Q: What does HSE give for VSc₂Na₂O₆ (C2/m, monoclinic)?
A: The computed energy band gap is 3.07 eV.